compound	space group	system	functional	remark	²⁷Al Fermi contact coupling A_iso [MHz]	axial part b of the aluminum-27 hyperfine interaction (A∥ = A_iso + 2b) [MHz]
alpha-aluminum(III) oxide	R-3c, no. 167	molybdenum replacing aluminum, charge +1, spin 1, about C1 symmetry, nucleus: Al with 6 O at 1.85 to 1.97 Å, 3.29 Å from the atom with the most spin	PBEsol on HSE06 geometries	the isotropic part lacks core polarization	10.0	0.94
w-aluminium nitride	-	mercury replacing aluminum, charge +1, spin 1, about Cs symmetry, nucleus: Al with 4 N at 1.87 to 1.90 Å, 3.84 Å from the atom with the most spin, mean of 2 alike	DD-PBE0 on HSE06 geometries	the isotropic part lacks core polarization	-3.57	0.52